compound; symmetry; system; method; remark; result
TaSiC₂; P3m1, no. 156; As replacing C (site 5 of 6), substituted fraction x = 1/18; PBE; -; D(E) averaged from about 0.4 eV below to about 0.4 eV above EF 0.322 states/eV per atom
NiAs-type PtSb; P6₃/mmc, no. 194; -; PBE; -; D(E) averaged from about 0.4 eV below to about 0.4 eV above EF 0.489 states/eV per atom
Ta₂Nb₂C₃; R3m, no. 160; Mo replacing Nb (3-fold site), substituted fraction x = 1/8; PBEsol; -; D(E) averaged from about 0.4 eV below to about 0.4 eV above EF 0.397 states/eV per atom
WSiC₂; P6₃mc, no. 186; -; PBE; -; D(E) averaged from about 0.4 eV below to about 0.4 eV above EF 0.451 states/eV per atom
VGe₃; Pm3̄n, no. 223; neutral vacancy on the vanadium sublattice, simulation box of 32 atoms; PBEsol; -; "D(E) averaged from about 0.4 eV below to about 0.4 eV above EF 0.674 states/eV per atom; degree of spin polarisation around EF -10.22 %; total magnetic moment per cell 10.09 μB; largest local magnetic moment (spin contribution) 1.457 μB"
MnFe₅Se₆; P3̄m1, no. 164; Sb replacing Se (site 2 of 3), substituted fraction x = 1/18; LDA; -; "D(E) averaged from about 0.4 eV below to about 0.4 eV above EF 1.061 states/eV per atom; degree of spin polarisation around EF -19.21 %; largest local magnetic moment (spin contribution) 2.877 μB"
VPtSe₂Te₂; Pm, no. 6; N replacing Se (next to 2 Pt and 1 V), substituted fraction x = 1/8; PBE+D3(BJ); -; "D(E) averaged from about 0.4 eV below to about 0.4 eV above EF 0.495 states/eV per atom; degree of spin polarisation around EF 41.60 %; total magnetic moment per cell 3.238 μB; largest local magnetic moment (spin contribution) 0.945 μB"
Pd; Fm-3m; Ag substituting for Pd, 1 in 27; r2SCAN; doubtful; D(E) averaged from about 0.4 eV below to about 0.4 eV above EF 1.497 states/eV per atom
Ru₂Pt; R32, no. 155; -; PBE; -; D(E) averaged from about 0.4 eV below to about 0.4 eV above EF 1.131 states/eV per atom
ZrTiC₂; R3̄m, no. 166; -; PBEsol; -; D(E) averaged from about 0.4 eV below to about 0.4 eV above EF 0.170 states/eV per atom
Mg5Cd; P-62m; -; PBE; -; D(E) averaged from about 0.4 eV below to about 0.4 eV above EF 0.343 states/eV per atom
TiHfCN; R3m, no. 160; Zr replacing Hf (next to 6 N), 12.5% Zr-doped; PBE; -; D(E) averaged from about 0.4 eV below to about 0.4 eV above EF 0.276 states/eV per atom
SnSi₂Ge₃; P3m1, no. 156; -; vdW-DF-C09; -; D(E) averaged from about 0.4 eV below to about 0.4 eV above EF 0.072 states/eV per atom
Sr₂Ca₂InBi; Pmm2, no. 25; -; SCAN; -; D(E) averaged from about 0.4 eV below to about 0.4 eV above EF 0.625 states/eV per atom
Hf2ZrTiSi4; Pm; neutral Hf vacancy (site 1 of 2), 32-atom cell; LDA; -; D(E) averaged from about 0.4 eV below to about 0.4 eV above EF 0.408 states/eV per atom
TiNbRh5Cu2Al5; P4mm; -; r2SCAN; -; D(E) averaged from about 0.4 eV below to about 0.4 eV above EF 0.428 states/eV per atom
Si₂CGe; Pmn2₁, no. 31; In replacing Si (3-fold site), 25% In-doped; PBEsol; doubtful; D(E) averaged from about 0.4 eV below to about 0.4 eV above EF 0.095 states/eV per atom
geversite (platinum diantimonide); -; Bi replacing Sb, 6.25% Bi-doped; TPSS; -; D(E) averaged from about 0.4 eV below to about 0.4 eV above EF 0.197 states/eV per atom
double perovskite Ba₂CaOsO₆; -; neutral Ca-on-Ba antisite, simulation box of 30 atoms; LDA; doubtful; D(E) averaged from about 0.4 eV below to about 0.4 eV above EF 0.570 states/eV per atom
ZrSnSe4; P2/m; In substituting for Sn, under -3% of biaxial strain in the (100) plane ({0001} on the underlying hexagonal axes), 1 in 4; optB88-vdW; doubtful; D(E) averaged from about 0.4 eV below to about 0.4 eV above EF 0.286 states/eV per atom
SrCd; Pm3̄m, no. 221; -; PBEsol; -; D(E) averaged from about 0.4 eV below to about 0.4 eV above EF 0.712 states/eV per atom
Ga₃PAsSb; P3m1, no. 156; neutral Li interstitial defect, simulation box of 24 atoms; LDA; -; D(E) averaged from about 0.4 eV below to about 0.4 eV above EF 0.150 states/eV per atom
TaW3C4; Pmm2; O substituting for C (next to 2 Ta and 4 W), 1 in 16; r2SCAN+rVV10; -; D(E) averaged from about 0.4 eV below to about 0.4 eV above EF 0.220 states/eV per atom
Mo₅Ge₃; I4/mcm, no. 140; In replacing Ge (next to 2 Ge and 8 Mo), 8.33% In-doped; r2SCAN; -; D(E) averaged from about 0.4 eV below to about 0.4 eV above EF 0.580 states/eV per atom